Computed values

La2MgRh4P3 in P-4m2 by r²SCAN -> absorptive part ε_2 of the interband dielectric function averaged from 800 to 2500 nm 29
hexagonal GaInTi4C2 in #187 by r²SCAN -> bulk elastic modulus 144 GPa
monoclinic PbN2I2 in #12 by r²SCAN+rVV10 -> effective hole mass for density of states calculations 8.0 m0, effective density of states in the valence band at 300 K 5.7e+20 per cm³, energy separation ΔE to the next valence band 0.52 eV
monoclinic IrYb2Ge2 in #12 by r²SCAN -> imaginary part of the interband dielectric function at 0.5 eV 46, imaginary part of the interband dielectric function at 0.75 eV 35, imaginary part of the interband dielectric function at 1 eV 28, imaginary part of the interband dielectric function at 1.25 eV 21, imaginary part of the interband dielectric function at 1.5 eV 18, imaginary part of the interband dielectric function at 2 eV 15
ZrI2Br in Ama2 by r²SCAN+rVV10 -> net spin moment 0.0 μB/atom
orthorhombic ruthenium diboride by r²SCAN -> number of electrons in occupied 4d states per Ru atom 7.0, centroid of the occupied Ru 4d PDOS (E_F = 0) -4.28 eV, number of electrons in occupied 2p states per B atom 2.3, centroid of the occupied B 2p PDOS (E_F = 0) -5.69 eV
Rb4CaPu3O12 in Im-3m by HSE06 -> computed energy gap 2.0 eV
orthorhombic Mo5V6Sb in #71 by r²SCAN -> optical reflectivity R at 450 nm 58 %, optical reflectivity R at 550 nm 57 %, optical reflectivity R at 633 nm 60 %, optical reflectivity R at 650 nm 60 %
Ca2In5Bi5 in C2/m by r²SCAN+rVV10 -> Drude plasma frequency 3.03 eV, rms band velocity at the Fermi level 5.89 ×10⁵ m/s, ρ_0λ product 33.8 ×10⁻¹⁶ Ω m², lowest plasma frequency ω_p 1.87 eV, highest plasma frequency ω_p in any direction 3.75 eV, ρλ product along the best axis 23.1 ×10⁻¹⁶ Ω m²
trigonal IrCaTeO6 in #163 by r²SCAN -> formation enthalpy -1.6 eV/atom
monoclinic SnPdP in #14 by r²SCAN -> electric field gradient V_zz at Sn 9.79 ×10²¹ V/m², Sn quadrupolar asymmetry parameter η_Q 0.50, electric field gradient V_zz at P 5.87 ×10²¹ V/m², P quadrupolar asymmetry parameter η_Q 0.26
rhombohedral Cu3CaSe3 in #148 by r²SCAN -> width of the hyperbolic region 0.28 eV, absorptive part ε_2 of the interband dielectric function averaged from 800 to 2500 nm 6.2
monoclinic C6H12ClNO2 in #4 by r²SCAN+rVV10 -> electron effective mass for density of states calculations 9.7 m0, N_c at 300 K 7.6e+20 per cm³, energy separation to the next conduction band 0.04 eV, hole effective mass m_h* 6.9 m0, effective hole mass for density of states calculations 12 m0, effective density of states in the valence band at 300 K 1e+21 per cm³
rhombohedral InAg9Ca2 in #166 by r²SCAN -> closest Ag–Ag contact distance 2.77 Å, minimum calcium–silver bond distance d_min 3.14 Å, minimum silver–indium bond distance d_min 3.23 Å
orthorhombic CoSr4SbO8 in #65 by HSE06 -> magnitude of the largest Co magnetic moment within atomic spheres 3.06 μB, magnitude of the largest O magnetic moment within atomic spheres 0.20 μB
monoclinic FeSrF4 in #15 by r²SCAN+U -> modulus of rigidity (G) 29.3 GPa, Young's modulus E 77.7 GPa, Poisson coefficient 0.33, theoretical density 4.22 g/cm³, incompressibility K 74.1 GPa, universal elastic anisotropy (A_U) 0.10